Simulation summary

LDA+U predicts that vanadium lead oxide (VPbO₂) (R3̄m) has a total magnetic moment per atom of 0.49 μ_B/atom.

DFT-r2SCAN gives rubidium iron fluoride (RbFeF₆) (R3̄m) a minimum optical phonon frequency ω_min at the Γ point (imaginary modes negative) of -40.40 cm⁻¹.

DFT-PBEsol gives Sn2GeSiO8 (Cmmm) a speed of sound (shear waves, polycrystal) of 4.325 km/s and a Debye characteristic temperature from elastic data of 658.5 K.

DFT-r2SCAN predicts that copper aluminum gallium sulfide (Cu₄AlGaS₆) (Cm) has a V/N of 18.1 Å3/atom.

DFT-r2SCAN predicts that VAl3 (Pm-3m) (at 12 GPa) has a lattice constant a of 3.771 Å, a mass density of 4.085 g cm⁻³, a mean NN distance of 2.666 Å and a mean V-site bond distance (CN = 12) of 2.666 Å. In the lab, VAl3 (I4/mmm) at ambient pressure shows a density of 3.685 g/cm³ (X-ray).

DFT-PBEsol gives Cd₅SeTe₄ (I4̄) a Debye characteristic temperature from elastic data of 164.2 K.

mTASK gives rubidium indium iodide (RbIn₄I₅) (I4/m) a harmonic mean of the directional hole effective masses of 0.561 m0.

PET-OMAD-S (machine-learned potential) predicts that Ag₅Cu intermetallic (P4/mmm) has a V/N of 15.7 Å3/atom.

PET-OMAD-S (machine-learned potential) gives ScGaY2N4 (Cmmm) a bulk modulus B0 of 166 GPa.

DFT-HSE06 predicts that InCuSr₂O₃Te (P4/nmm) has a calculated VBM–CBM gap of 1.08 eV.

DFT-PBEsol predicts that scandium aluminum nitride (ScAl₂N₃) (I4̄m2) has a birefringence (ne − no) of 0.034.

BLYP+U predicts that ZnMn₃S₂Te₂ (Pm) (+3.6% [001]/[010] shear strain) has a total magnetic moment per atom of 0.00 μ_B/atom.

r2SCAN+D3(BJ) gives hafnium tin sulfide (HfSnS₄) (P3m1) (uniaxial ε_[11̄00] = +4.5%, ε⊥ = 0) a minimum optical phonon frequency ω_min at the Γ point (imaginary modes negative) of 19.36 cm⁻¹.

DFT-r2SCAN predicts that Al₃In₂As₃P₂ (R3m) (-0.5% isotropic strain within the (0001) plane) has a V/N of 23.8 Å3/atom.

r2SCAN50 gives Ga₅InAs₃Sb₃ (P3m1) (+2.4% isotropic strain within the (0001) plane) a V/N of 26.8 Å3/atom.

DFT-PBEsol predicts that LiBaAlSb2 (I-4m2) has a bulk modulus B0 of 41 GPa.

WC gives potassium calcium tin oxide (K₂CaSnO₄) (P2/m) a calculated VBM–CBM gap of 1.93 eV.

revTPSS predicts that ScPd₂Zn₂ intermetallic (P3̄m1) has a ΔEf of -0.46 eV atom⁻¹.

HSE03 gives lanthanum zinc hafnium arsenide (LaZnHfAs₃) (P2₁/m) a V/N of 23.0 Å3/atom.

v2-sregTM gives PbHgS2 (P3m1) a CBM effective mass of 0.17 m0.

optB88-vdW predicts that Rb2SeI4 (I4/mmm) has a ΔEf of -1.19 eV atom⁻¹.

HSE12 gives niobium cobalt nickel silicide (NbCoNiSi₂) (I4̄m2) an average DOS within approximately ±0.2 eV of the Fermi level of 0.131 states/eV per atom, a spin polarisation of the electronic states near the Fermi level of -14.68 % and a largest single-site spin moment (m_max) of 1.584 Bohr magnetons.

DFT-r2SCAN predicts that LaGdGa2Al6 (Amm2) has an alloy formation enthalpy from the I4mm parent compounds LaGaAl₃ and GdGaAl₃ of 2.831 meV/atom, a νH of 0.332, a longitudinal acoustic velocity (polycrystalline average) of 4.865 km/s, a speed of sound (shear waves, polycrystal) of 2.440 km/s and a Debye characteristic temperature from elastic data of 299.7 K.

DFT-r2SCAN gives CrAu5 (Pmmm) a V/N of 17.2 Å3/atom.

DFT-PBEsol predicts that K4Pt2Se3S (C2) has an ε∞ (isotropic average) of 6.087 and an orientationally averaged refractive index in the long-wavelength limit of 2.467.

DFT-PBEsol predicts that Hf₂N₂Se (P3̄m1) has a minimum optical phonon frequency ω_min at the Γ point (imaginary modes negative) of 115.9 cm⁻¹, a directionally averaged lattice thermal conductivity κL at 300 K of 15.90 W/(m·K), a lattice thermal conductivity perpendicular to the c axis at 300 K of 19.79 W/(m·K), a lattice thermal conductivity in the c direction at 300 K of 8.140 W/(m·K) and a κl,avg (300 K, no isotope scattering) of 17.43 W/(m·K).

GFN1-xTB (tight binding) predicts that B2NP (P-4m2) (+1% uniaxial strain along [001]) has a V/N of 8.9 Å3/atom.

MACE-MPA-0 (machine-learned potential) predicts that Pb4Ge3Sn (P3m1) has a bulk modulus B0 of 33 GPa.

DFT-PBEsol predicts that PbSnMg₂S₂Se₂ (Cm) (uniaxial strain ε = -2% along [001]) has a V/N of 22.3 Å3/atom.

DFT-HSE06 predicts that chalcopyrite ZnSnAs2 (I-42d) (-1% biaxial strain in the (001) plane) has a calculated VBM–CBM gap of 0.68 eV. In the lab, unstrained ZnSnAs2 (I-42d) shows a band gap of 0.67 eV.

PET-OMAD-S (machine-learned potential) predicts that HfIrRhSn intermetallic (I4̄m2) has a Hill-averaged shear modulus GH of 82.33 GPa, a Young's modulus (Voigt–Reuss–Hill average) of 217.1 GPa, a c11 of 272.0 GPa, a c12 of 162.5 GPa, a c13 of 156.4 GPa and a c33 of 303.9 GPa.

DFT-r2SCAN gives vanadium selenide (VSe) (P6̄m2) (same cell size and shape as TiSe) a mean NN distance of 2.601 Å and a mean V-site bond distance (CN = 6) of 2.601 Å.